First-principles data

1. the reaction Ru(cod)(CO)3* + O* → Ru(CO)3* + cyclo[CH(O)CH2CH2CHCHCH2CH2CH]* on Ru(0001), cod: 1,5-cyclooctadiene: harmonic transition-state theory on RPBE//rev-vdW-DF2 (remark: a ligand is bound by another atom than usual; the barrier may be too low, as DFT didn't follow the whole path; a much lower path may exist; only an estimate, as no saddle converged) log10 of the forward rate constant in s⁻¹ (200 °C, per site at unit coverages) -23.5, log10 of the forward rate constant in s⁻¹ (300 °C, per site at unit coverages) -16.9, log10 of the forward rate constant in s⁻¹ (400 °C, per site at unit coverages) -12.3
2. amorphous InGaZnO4 (cooled at 270 K/ps), O atom (bonded to 2 In and 2 Ga; 2.67 Å from the defect) at an O vacancy holding two H (charge +2; as one H on metal and a hydroxyl; the missing O was bonded to 2 In and 2 Ga; nearest metals Ga at 1.8 Å, In at 2.0 Å, Ga at 2.4 Å, In at 2.6 Å and In at 3.7 Å): r2SCAN (remark: not checked against measurements; a learned potential made the glass; without the cell's charged background, about 0.2 eV higher per unit of positive charge; with the core hole its sign may differ) initial-state O 1s binding-energy shift (relative to its element's mean in the defect-free film) 0.70 eV, initial-state O 1s binding-energy shift (relative to the same atom without the defect) 0.41 eV
3. platinum dialuminide (PtAl2) [Fm-3m, no. 225]: r2SCAN + defect scattering theory (remark: not checked against measurements; spin-orbit coupling would change it) residual resistivity per at.% of excess Pt (dilute limit, with interstitial Pt as the compensating defect) 6.52 μΩ cm
4. amorphous Al2O3 with 7.2×10¹⁴ OH/cm², (tert-butyl)(dimethylamino)dimethylsilane adsorbed, supercell area of 1.11 nm²: r2SCAN+rVV10 (remark: one patch of a glass that a learned potential made; the slab has a lower form) shortest distance from the molecule's N to the surface's H 1.68 Å, net Bader charge of the adsorbed molecule 0.07 e
5. aqueous Ge-H bond oxidation with AcOOH as the oxidant in the GeH(SiH3)F-H cluster used to model SiGe, 1 M etchant, +3 explicit H2O, multi-step oxidation: ωB97M-V/C-PCM//B3LYP-D4 (remark: this method missed its lab check; no saddle was found, so a constrained structure stands in for it) Gibbs energy of the first transition state relative to the separated reactants (Ge-O forms, 25 °C) 33.8 kJ/mol
6. β-silicon nitride [P63/m, no. 176], C_{i} center, charge +3, spin 1/2, about Cs symmetry, nucleus: N with 3 Si at 1.72 to 1.75 Å, 2.61 Å from the atom with the most spin: HSE06 net p spin on the atom (in its PAW sphere) 0.010 electrons
7. gas-phase reaction TiCp2(NEt2)2 → TiCp2(NEt2) + NEt2: a collision-limit estimate on ωB97M(2)//PBE0-D3(BJ) (remark: not checked against measurements) log10 of an upper bound on the high-pressure rate constant in s⁻¹ (200 °C) 0.6, log10 of an upper bound on the high-pressure rate constant in s⁻¹ (300 °C) 4.1, log10 of an upper bound on the high-pressure rate constant in s⁻¹ (400 °C) 6.6
8. the reaction Ru(Me-amd)(CO)* → Ru(CO)* + Me-amd* on Al-terminated RuAl(100), Me-amd: N,N'-dimethylacetamidinate: harmonic transition-state theory on RPBE//rev-vdW-DF2 (remark: a lower minimum than the products' lies just after the saddle) log10 of the backward rate constant in s⁻¹ (300 °C, per site at unit coverages) 2.1